Calculated properties

Crystal & Symmetry & System & Method & Remark & Result \\
\hline
amorphous InGaZnO4 of low density (4.75 g/cm³) & - & O atom (neighbours Zn at 2.00 Å (which has 4 O), Zn at 2.05 Å (4 O), In at 2.11 Å (6 O), In at 2.15 Å (5 O)), defect-free, quenched sample 6, 1 eV broadening, energy scale calibrated to ZnO's measured peak & r2SCAN with a full core hole & not checked against measurements; a learned potential made the glass & O K-edge absorption cross section at the 1st of 3 peaks 1.17 Mb; σ$_{peak}$ (O K-edge, 2nd of 3 peaks) 0.77 Mb; O K-edge XANES peak cross-section (peak 3 of 3) 0.68 Mb \\
non-crystalline Ga$_2$O$_3$ & - & Ga atom (bonded to 4 O; to 5 O without the defect; 2.88 Å from the defect) at an O vacancy holding two H (charge +2; as one H on metal and a hydroxyl; the missing O was bonded to 3 Ga; nearest metals Ga at 1.7 Å, Ga at 2.1 Å, Ga at 2.9 Å, Ga at 3.3 Å and Ga at 3.4 Å) & r2SCAN & not checked against measurements; a learned potential made the glass; without the cell's charged background, about 0.2 eV higher per unit of positive charge; with the core hole its sign may differ & initial-state Ga 1s core-level binding energy shift relative to the Ga average in the defect-free film 0.66 eV; initial-state chemical shift of the Ga 1s XPS binding energy from the same atom's defect-free value 0.40 eV \\
amorphous Si$_2$N$_2$O surface bearing 1.7 NH$_2$ groups, 3.4 OH groups and 3.4 NH groups per square nanometer & - & etch step (*O)Si(OH)3 + H2O(g) → *OH + Si(OH)4(g) (H2O breaking the last Si-O back bond; once the site has reacted with 2 H2O), scission of the 1.68 Å bond at the Si with starting Si-O bonds of 1.62, 1.63, 1.63 and 1.68 Å, in-plane cell area 1.18 nm² & RPBE//r2SCAN+rVV10 & r2SCAN+rVV10 missed its lab check on barriers; a higher saddle may lie on the way; its edge-sharing tetrahedra may be unusually reactive; one patch of a glass that a learned potential made; one site of one small amorphous model; the surface is metastable, as it has a lower form & activation barrier relative to the adsorbed reactants 1.29 eV; ΔE‡ measured from the separated reactants 1.18 eV \\
hafnon (HfSiO$_4$) & - & lanthanum-nitrogen pair (La$_{\mathrm{Hf}}$–N$_{\mathrm{O}}$), global-minimum configuration found for each charge state & HSE06 & the pair may not be bound; not checked against measurements & trap level E$_t$ − E$_v$ (−/2−) 3.07 eV; pressure coefficient of the energy separation from the VBM up to the (-1/-2) level 10 meV/GPa; pressure coefficient of the depth of the (-1/-2) charge transition level below the conduction band edge 14 meV/GPa \\
homogeneous gas-phase protolytic reaction between W(CH$_3$)$_4$(NH$_2$)$_2$ and NH$_3$ producing W(CH$_3$)$_3$(NH$_2$)$_3$ and CH$_4$ & - & - & transition-state theory with Eckart tunneling on ωB97M-V//ωB97X-D3(BJ) & this method missed its lab check on rates & log10 of the high-pressure-limit rate constant (cm³ molecule⁻¹ s⁻¹) at 100 °C -23.1; log10 of the high-pressure-limit rate constant (cm³ molecule⁻¹ s⁻¹) at 200 °C -21.4; log10 of the high-pressure-limit rate constant (cm³ molecule⁻¹ s⁻¹) at 300 °C -20.1; log10 of the high-pressure-limit rate constant (cm³ molecule⁻¹ s⁻¹) at 400 °C -19.2 \\
H interstitial in an amorphous Sn-Zn mixed oxide (Sn:Zn = 1:2 by moles of metal) & - & avg. over sites & HISS & a learned potential made the glass; not checked against measurements; some of its traps are shallow in r2SCAN, and may ionise in a larger cell & trap depth E$_c$ − E$_t$ (+/−) -0.23 eV; E$_c$ − E(+1/-1), both charge states taken after any downhill hop -0.26 eV; conduction band minimum minus the (+1/-1) transition level (hydride centers only at charge -1) -0.53 eV \\
Si(111)-2×2 with adatoms plus rest atoms, clean & - & N atom (bonded to 2 C, and to Si of the surface) of intact adsorbed pyridine, adsorbed at an areal density of 0.65/nm² & r2SCAN ΔSCF on r2SCAN+rVV10 geometries & not checked against measurements; the real surface's full reconstruction is left out & ΔBE(N 1s) relative to N bonded to 2 C in gaseous pyridine -1.07 eV; initial-state part of the N 1s shift (relative to N bonded to 2 C in gaseous pyridine) 1.42 eV; final-state (screening) part of the N 1s shift (relative to N bonded to 2 C in gaseous pyridine) -2.49 eV \\
the reaction Co(iPr-dad)2(g) + Si2H6(g) → CoSi2(s) + 2 iPr-dad(g) + 3 H2(g) & - & iPr-dad: 1,4-diisopropyl-1,4-diazabutadiene & rev-vdW-DF2 & this method missed its lab check, putting depositions too far uphill & reaction energy (electronic) -1.34 eV; reaction free energy ΔG(T = 200 °C, p$_i$ = 1 bar for each gas) -3.34 eV; reaction free energy ΔG(T = 300 °C, p$_i$ = 1 bar for each gas) -3.72 eV; reaction free energy ΔG(T = 400 °C, p$_i$ = 1 bar for each gas) -4.10 eV \\
monoclinic HfO$_2$ & P2$_1$/c, No. 14 & silicon-tin pair (Si$_{\mathrm{Hf}}$–Sn$_{\mathrm{Hf}}$), charge +1, spin 1/2, about C1 symmetry, nucleus: O with 1 O at 2.14 Å and 3 Hf at 2.14 to 2.18 Å, with the most spin & DD-PBE0 on HSE06 geometries & - & isotropic hyperfine parameter a for ¹⁷O -74.6 MHz; ¹⁷O dipolar hyperfine coupling T (A∥ = a$_{iso}$ + 2T) -96.4 MHz; e²qQ/h for ¹⁷O -8.77 MHz; Voronoi spin population of the atom 0.596 electrons \\
dissociation of adsorbed SiFCH$_3$ into adsorbed CH$_3$ and SiF on the Si-terminated Mo$_5$Si$_3$(110) surface & - & - & harmonic transition-state theory on rev-vdW-DF2 & this method missed its lab check on barriers & log10(k$_1$/s⁻¹), forward step, T = 200 °C -3.2; log10(k$_1$/s⁻¹), forward step, T = 300 °C -0.5; log10(k$_1$/s⁻¹), forward step, T = 400 °C 1.4; log₁₀(k_−1/s⁻¹), reverse step, per site with θ = 1 for each reacting adsorbate, T = 300 °C 2.9 \\
aqueous cleavage of the Si-O bond of Si(OCH3)2(CH=CH2)-OCH3 by acid hydrolysis with H3O⁺ & - & 3 additional explicit water molecules, 1 M etchant, associative pathway, not the lowest path found & LC-ωPBE-D3(BJ)/SMD//B3LYP-D4 & this method missed its lab check; probably too high, as the hydronium must stay beside the bond & Gibbs free energy barrier at 25 °C (largest rise from the reactants or any preceding minimum) 82.1 kJ/mol \\
the aqueous cleavage of the Ge-Si bond of GeH2(SiH3)-SiH3 (a cluster model of SiGe) by HF & - & 4 further explicit waters, etchant at 1 mol/L, direct path with no adduct & PBE0-D3(BJ)/SMD//B3LYP-D4 & this method missed its lab check & Gibbs free energy of the reactant complex relative to the separated reactants at 25 °C 29.6 kJ/mol; Gibbs free energy of the transition state (Ge–F formation, Ge–Si cleavage, 4 H transfers) relative to the separated reactants at 25 °C 173.2 kJ/mol; Gibbs free energy of the product complex relative to the separated reactants at 25 °C 46.0 kJ/mol \\